First-principles data

At the optB88-vdW//r2SCAN+rVV10 level, the reaction MoF6 → MoF5* + F* at a full inhibitor layer of ethanol (bound by EtOH → C2H5O* + ½ H2; 6.7 per nm²) on bare tungsten(110) (1.48 nm² cell) (remark: not checked against measurements) shows a ΔE_rxn (separated reactants → adsorbed products) of -2.30 eV.

According to r2SCAN+rVV10, RuO4 adsorbed on (0001) surface of β-Si₃N₄ bearing 6.0 chlorine atoms and 6.0 NH groups per square nanometer (1.50 nm² cell) (remark: not checked against measurements) has an adsorption energy of the intact molecule, negative when bound of -0.28 eV.

According to r2SCAN+rVV10, H2 adsorbed on amorphous SiO2 with 4.1 OH per nm², carrying the product of O-H* + Ru(acac)2(CO)2 → O-Ru(acac)(CO)2* + Hacac (1.45 nm² cell) (remark: one patch of a glass that a learned potential made; the precursor's own reaction is doubtful; the slab has a lower form) has an adsorption-induced dipole moment per cell, positive if its positive end points away from the surface of 0.43 e Å, a ΔZPE for adsorption of 0.18 eV and a harmonic-limit adsorption entropy at 250 °C, 1 bar of -124 J/(mol K).

According to transition-state theory on rev-vdW-DF2//r2SCAN+rVV10, Si(NCO)4 adsorbed on a full inhibitor layer of butanethiol (bound by BuSH → C4H9S* + ½ H2; 6.1 per nm²) on bare copper(111) (1.48 nm² cell, gas at 10 Pa) (remark: not checked against measurements; with estimated vibrations) has a log10 θeq of the intact molecule at 250 °C, neglecting reactions of -11.2.

At the ωB97M-V//r2SCAN+rVV10 level, the reaction Ru(tmm)(CO)3 → RuC7H6O3* (in which the surface's O-H bond parts; Ru(tmm)(CO)3 = tricarbonyl(trimethylenemethane)ruthenium) at a full inhibitor layer of aniline (bound by aniline + OH* → C6H6N* + H2O; 3.3 per nm²) on hexagonal La₂O₃(0001) surface with a hydroxyl density of 10.0 OH/nm² (1.20 nm² cell) (remark: not checked against measurements; includes a rearrangement of the surface; other bonds change too; the inhibitors move aside, over an unknown barrier; the slab has a lower form; the surface has many forms, and lower ones may exist) shows a ΔE_rxn (separated reactants → adsorbed products) of -0.52 eV.

According to transition-state theory on rev-vdW-DF2//r2SCAN+rVV10, the reaction Ru(acac)3 → Ru(acac)2* + acac* (Ru(acac)3 = tris(acetylacetonato)ruthenium) at a full inhibitor layer of butanethiol (bound by BuSH → C4H9S* + ½ H2; 5.7 per nm²) on bare Ru(0001) (1.57 nm² cell, gas at 10 Pa) (remark: not checked against measurements; a surface atom is drawn up, over an unknown barrier; from a constrained structure, not a true saddle; the final products' energy is unknown; with estimated vibrations) has a log10 of the net turnover frequency in s⁻¹ at 150 °C, neglecting competing reactions of -81.5, a log10 of the net turnover frequency in s⁻¹ at 250 °C, neglecting competing reactions of -67.3 and a log10 of the net turnover frequency in s⁻¹ at 350 °C, neglecting competing reactions of -57.7.

According to transition-state theory on optB88-vdW//r2SCAN+rVV10, the reaction [C4H9S]* + MoCl5 → Cl* + [C4H9S]MoCl4 at a full inhibitor layer of butanethiol (bound by BuSH + NH2* → C4H9S* + NH3; 3.4 per nm²) on Si(100)-(2×1):NH₂,H (one pair per dimer, NH₂ confined to one side of the dimer row) (1.18 nm² cell, gas at 10 Pa) (remark: not checked against measurements; with estimated vibrations) has a log10[k(400 °C)/s⁻¹] for the adsorbed precursor state reacting of 2.9.

At the transition-state theory on HSE06-D3(BJ)//r2SCAN+rVV10 level, the reaction O-H* + Ru(EtCp)2 → O-Ru(EtCp)* + EtCpH (Ru(EtCp)2 = bis(ethylcyclopentadienyl)ruthenium) at a full inhibitor layer of bis(dimethylamino)dimethylsilane (bound by SiMe2(NMe2)2 + H* → SiC4H12N* + C2H7N; 2.0 per nm²), less one molecule per cell, on amorphous MoO₃ with an OH density of 4.1 nm⁻², as a model of native Mo oxide (1.46 nm² cell, gas at 10 Pa) (remark: not checked against measurements; from a constrained structure, not a true saddle; one patch of a glass that a learned potential made; the adsorbed precursor is ionized, so this holds only at about one per cell; with estimated vibrations) shows a log10 of the net turnover frequency in s⁻¹ at 150 °C, neglecting competing reactions of -20.1, a log10 of the net turnover frequency in s⁻¹ at 250 °C, neglecting competing reactions of -16.5 and a log10 of the net turnover frequency in s⁻¹ at 350 °C, neglecting competing reactions of -14.0.

According to r2SCAN+rVV10, the reaction [C4H9S]* + MoO2Cl2 → Cl* + [C4H9S]MoO2Cl* at a full inhibitor layer of butanethiol (bound by BuSH + OH* → C4H9S* + H2O; 3.8 per nm²), less one molecule per cell, on monoclinic HfO₂(1̄11) hydroxylated to 2.3 OH/nm² at terminal sites and 2.3 OH/nm² at bridging sites (1.31 nm² cell) (remark: not checked against measurements; in the adsorbed product the ligand only bridges to the surface) has a ΔE_rxn (separated reactants → adsorbed products) of -1.90 eV.

At the transition-state theory on r2SCAN+rVV10 level, the reaction Mo(NtBu)2(NMe2)2 → Mo(NtBu)2(NMe2)* + NMe2* (Mo(NtBu)2(NMe2)2 = bis(tert-butylimido)bis(dimethylamido)molybdenum) on disordered RuO2 layer on Ru(0001), with 3.8 OH per nm² (a model of ruthenium's native oxide) (1.57 nm² cell, gas at 10 Pa) (remark: this method missed its lab check on sticking probabilities; includes a change of the surface's moments; one patch of a glass that a learned potential made; with estimated vibrations) shows a log10 of the frequency factor for reaction of the adsorbed molecule in s⁻¹ at 250 °C of 12.8 and a log10[k(250 °C)/s⁻¹] for the adsorbed precursor state reacting of -4.5.

According to r2SCAN+rVV10, the reaction RuO4 → RuO3* + O* at a full inhibitor layer of benzaldehyde (bound by benzaldehyde → benzaldehyde*; 2.2 per nm²), less one molecule per cell, on clean (100)-oriented TiN surface (1.78 nm² cell) (remark: not checked against measurements; its electronic state is in doubt; other bonds change too) has a ΔE_rxn (separated reactants → adsorbed products) of -8.66 eV.

According to transition-state theory on HSE06-D3(BJ)//r2SCAN+rVV10, the reaction Ru(EtCp)* + H2 → RuH(EtCp)* + H* (with that H on an atom that held the fragment) on amorphous Ta2O5 with 4.7 OH per nm², carrying the product of O-H* + Ru(EtCp)(dmpd) → O-Ru(EtCp)* + Hdmpd (1.27 nm² cell, gas at 10 Pa) (remark: not checked against measurements; a bond of the adsorbed molecule is much longer than in the gas; one patch of a glass that a learned potential made; the precursor's own reaction is doubtful; the slab has a lower form) has an Arrhenius activation energy Ea with the adsorbed state as initial state, T = 250 °C of 1.17 eV, a log10[k(250 °C)/s⁻¹] for the adsorbed precursor state reacting of 1.7 and a log10 of the forward rate per site in s⁻¹ at 250 °C, ignoring the reverse reaction of -4.4.